| crystal | symmetry | measured | functional | result |
|---|---|---|---|---|
| Li₄CuCl₅ | P6₃mc, hexagonal | - | r²SCAN+rVV10 | computed band gap 2.27 eV |
| Ti₃B₂C₂ | R3̄m, rhombohedral | - | r²SCAN, from the Fermi surface | mean free-carrier plasma frequency ω_pl 3.84 eV |
| Rb₂Li₂ZrTe₄ | C2/m, monoclinic | - | r²SCAN | ΔE_f -1.22 eV/atom |
| magnesium metagermanate | Pmma, orthorhombic | MgGeO3 (ilmenite, R-3): density = 4.97 g/cm³ | r²SCAN | D_calc 4.20 g cm⁻³; atomisation energy per atom 5.09 eV/atom |